Sr2AuIn6 [P-3], neutral Sr vacancy, 27-atom cell
functional: WC
density of states within about 0.4 eV of the Fermi energy: 0.494 states/eV per atom

Y₃AuAl₃Ge₂ (yttrium gold aluminum germanide) [P31m], strontium incorporated on the yttrium sublattice, site fraction 1/9
functional: r2SCAN+D3(BJ)-ATM
density of states within about 0.4 eV of the Fermi energy: 0.401 states/eV per atom

Ta₃TiV₂C₆ (tantalum titanium vanadium carbide) [P3m1], germanium incorporated on the carbon sublattice (site 2 of 6), site fraction 1/24
functional: r2SCAN+rVV10
remark: doubtful: the cells may differ in a second way, such as a distortion that only some of them made, so their differences needn't come from the stated change
density of states within about 0.4 eV of the Fermi energy: 0.369 states/eV per atom

Ti₆C₂NO₃ [C2/m]
functional: DFT (LDA)
density of states within about 0.4 eV of the Fermi energy: 0.408 states/eV per atom

SnSi₁₅ (tin silicide) [P3m1], neutral silicon vacancy (site 5 of 15), supercell size: 64 atoms
functional: TM
density of states within about 0.4 eV of the Fermi energy: 0.101 states/eV per atom

Ba₂MgAu₃Ge₄ (barium magnesium gold germanide) [P4̄m2], gallium incorporated on the germanium sublattice (site 1 of 3), site fraction 1/16
functional: hybrid DFT (HSE06)
density of states within about 0.4 eV of the Fermi energy: 0.320 states/eV per atom

Sb4SeTe5 [Imm2], neutral Sb vacancy (site 2 of 4), 30-atom cell
functional: DFT (LDA)
remark: doubtful: the cells may differ in a second way, such as a distortion that only some of them made, so their differences needn't come from the stated change
density of states within about 0.4 eV of the Fermi energy: 0.514 states/eV per atom

Sc₄BiTe₃ (scandium bismuth telluride) [I4/mmm], indium incorporated on the bismuth sublattice, site fraction 1/4
functional: hybrid DFT (HSE06)
density of states within about 0.4 eV of the Fermi energy: 0.485 states/eV per atom